DFT-r2SCAN gives an O atom (bonded to 1 In and 2 Ga at 1.86 to 2.06 Å) in low-density a-InGaZnO₄ model with ρ = 5.53 g·cm⁻³ (pristine structure from quench run 3) (remark: such values missed their lab check; a learned potential made the glass) a nuclear quadrupole coupling constant C_Q of ¹⁷O of 4.32 MHz and a quadrupolar asymmetry parameter η_Q of 0.34.

LAK on r²SCAN geometries predicts that an O atom (of a hydroxyl; neighbours Zn at 1.94 Å (which has 4 O), In at 2.23 Å (6 O), Ga at 2.33 Å (5 O); H at 0.980 Å; 0.98 Å from the defect) at interstitial H (charge -1; as a hydroxyl; nearest metals Zn at 2.5 Å, Ga at 2.9 Å, In at 2.9 Å, Ga at 2.9 Å and In at 3.0 Å) in amorphous mixed oxide of indium, gallium and zinc in the atomic proportions 3:1:2 (remark: such values missed their lab check; a learned potential made the glass; it may ionize in a larger cell; metals trap two of the electrons, and in HSE06 such forms are almost never as stable as charge +1) has a nuclear quadrupole coupling constant C_Q of ¹⁷O of -5.59 MHz and a quadrupolar asymmetry parameter η_Q of 0.49.

LAK on r²SCAN geometries gives an O atom (bonded to 4 In; 3.29 Å from the defect) at an O vacancy holding two H (charge +2; as one H on metal and a hydroxyl; the missing O was bonded to 3 In; nearest metals In at 1.8 Å, In at 2.2 Å, In at 2.3 Å, In at 3.7 Å and In at 3.7 Å) in indium gallium oxide (amorphous, 3 In per 1 Ga) (remark: such values missed their lab check; a learned potential made the glass) a nuclear quadrupole coupling constant C_Q of ¹⁷O of 2.03 MHz.

DFT-r2SCAN gives an O atom (bonded to 2 In and 1 Ga; 3.58 Å from the defect) at an O vacancy (charge 0; the missing O was bonded to 1 In and 2 Ga; nearest metals In at 1.6 Å, Ga at 1.7 Å, Ga at 2.1 Å, Ga at 3.5 Å and Ga at 3.7 Å) in amorphous mixed oxide of indium, gallium and zinc in the atomic proportions 1:2:1 (remark: such values missed their lab check; a learned potential made the glass) a nuclear quadrupole coupling constant C_Q of ¹⁷O of 5.17 MHz and a quadrupolar asymmetry parameter η_Q of 0.40.